DFT results

crystal  symmetry  method  remark  result
RbCON4H  P-1  r²SCAN  -  stiffness coefficient c11 94.8 GPa; stiffness coefficient c12 18.0 GPa; stiffness coefficient c13 9.4 GPa; stiffness coefficient c22 36.0 GPa; stiffness coefficient c23 9.8 GPa; stiffness coefficient c33 13.7 GPa
Ga2BaGeSe6  P1  r2SCAN+rVV10  -  stiffness coefficient c44 19.0 GPa; stiffness coefficient c55 9.4 GPa; stiffness coefficient c66 16.6 GPa; stiffness coefficient c14 4.9 GPa; stiffness coefficient c15 -1.7 GPa; stiffness coefficient c16 6.0 GPa
AlCrIr2  I4/mmm  r²SCAN  -  stiffness coefficient c11 408 GPa; stiffness coefficient c12 142 GPa; stiffness coefficient c13 204 GPa; stiffness coefficient c33 345 GPa; stiffness coefficient c44 167 GPa; stiffness coefficient c66 175 GPa
chalcopyrite CuTlSe2  -  r²SCAN  -  stiffness coefficient c11 69.4 GPa; stiffness coefficient c12 47.6 GPa; stiffness coefficient c13 46.5 GPa; stiffness coefficient c33 70.0 GPa; stiffness coefficient c44 29.0 GPa; stiffness coefficient c66 29.5 GPa
Nb2PdO6  C2/c  r²SCAN  -  stiffness coefficient c46 -7.7 GPa
Nb2Cr2BaO11  C2  r2SCAN+U  -  stiffness coefficient c46 1.5 GPa
PN4H8I  P4/nbm  r2SCAN+rVV10  -  stiffness coefficient c11 38.7 GPa; stiffness coefficient c12 8.9 GPa; stiffness coefficient c13 8.9 GPa; stiffness coefficient c33 11.0 GPa; stiffness coefficient c44 2.8 GPa; stiffness coefficient c66 4.2 GPa
Ta2Ba2O7  Imma  r²SCAN  -  stiffness coefficient c44 101 GPa; stiffness coefficient c55 73.3 GPa; stiffness coefficient c66 107 GPa
V4FeMnO12  C2  r2SCAN+U  -  stiffness coefficient c46 1.0 GPa
Hf2NiGeSi  C2/m  r²SCAN  -  stiffness coefficient c44 113 GPa; stiffness coefficient c55 84.2 GPa; stiffness coefficient c66 98.8 GPa; stiffness coefficient c15 -11.1 GPa; stiffness coefficient c25 16.1 GPa; stiffness coefficient c35 12.7 GPa
Ga3ZnPt4Ca2  P-4m2  r²SCAN  -  stiffness coefficient c11 144 GPa; stiffness coefficient c12 96.9 GPa; stiffness coefficient c13 104 GPa; stiffness coefficient c33 174 GPa; stiffness coefficient c44 37.0 GPa; stiffness coefficient c66 48.7 GPa
AgBaSb  P-6m2  r2SCAN+rVV10  -  stiffness coefficient c11 104 GPa; stiffness coefficient c12 39.6 GPa; stiffness coefficient c13 17.9 GPa; stiffness coefficient c33 70.2 GPa; stiffness coefficient c44 21.4 GPa
Zn17Yb2  R-3m  r²SCAN  -  stiffness coefficient c11 151 GPa; stiffness coefficient c12 57.4 GPa; stiffness coefficient c13 47.1 GPa; stiffness coefficient c33 172 GPa; stiffness coefficient c44 45.9 GPa; stiffness coefficient c14 -3.1 GPa
Ta2NiTe2O10  P-1  r2SCAN+U  -  stiffness coefficient c44 63.2 GPa; stiffness coefficient c55 49.8 GPa; stiffness coefficient c66 64.6 GPa; stiffness coefficient c14 8.8 GPa; stiffness coefficient c15 -0.7 GPa; stiffness coefficient c16 -11.3 GPa
Ni5B16  Pmma  r²SCAN  -  stiffness coefficient c44 179 GPa; stiffness coefficient c55 164 GPa; stiffness coefficient c66 174 GPa
CuAgBaS2  Cmme  r²SCAN  -  stiffness coefficient c44 32.3 GPa; stiffness coefficient c55 31.5 GPa; stiffness coefficient c66 3.3 GPa
YZr3Al8  R3m  r²SCAN  -  stiffness coefficient c11 234 GPa; stiffness coefficient c12 47.5 GPa; stiffness coefficient c13 51.6 GPa; stiffness coefficient c33 225 GPa; stiffness coefficient c44 97.1 GPa; stiffness coefficient c14 4.9 GPa
Au4AgMg  C2/m  r²SCAN  -  stiffness coefficient c44 27.9 GPa; stiffness coefficient c55 17.5 GPa; stiffness coefficient c66 35.0 GPa; stiffness coefficient c15 8.2 GPa; stiffness coefficient c25 -8.4 GPa; stiffness coefficient c35 -8.8 GPa
NiRh2In3  P-3m1  r²SCAN  -  stiffness coefficient c11 245 GPa; stiffness coefficient c12 125 GPa; stiffness coefficient c13 106 GPa; stiffness coefficient c33 261 GPa; stiffness coefficient c44 33.6 GPa; stiffness coefficient c14 27.9 GPa
RuAuAl2  P4/mmm  r²SCAN  -  stiffness coefficient c11 278 GPa; stiffness coefficient c12 149 GPa; stiffness coefficient c13 133 GPa; stiffness coefficient c33 280 GPa; stiffness coefficient c44 93.0 GPa; stiffness coefficient c66 95.2 GPa
BiZrSc  I4/mmm  r²SCAN  -  stiffness coefficient c11 107 GPa; stiffness coefficient c12 67.7 GPa; stiffness coefficient c13 53.9 GPa; stiffness coefficient c33 157 GPa; stiffness coefficient c44 34.8 GPa; stiffness coefficient c66 51.0 GPa
C8H8EuNO9  P-1  r2SCAN+rVV10  -  stiffness coefficient c11 33.6 GPa; stiffness coefficient c12 17.1 GPa; stiffness coefficient c13 18.4 GPa; stiffness coefficient c22 46.8 GPa; stiffness coefficient c23 19.9 GPa; stiffness coefficient c33 117 GPa
InK2P2S7  C2/m  r2SCAN+rVV10  elastically unstable  stiffness coefficient c46 4.6 GPa
MnMgP4O12  C2/c  r2SCAN+U  -  stiffness coefficient c11 87.0 GPa; stiffness coefficient c12 34.5 GPa; stiffness coefficient c13 39.0 GPa; stiffness coefficient c22 134 GPa; stiffness coefficient c23 61.9 GPa; stiffness coefficient c33 111 GPa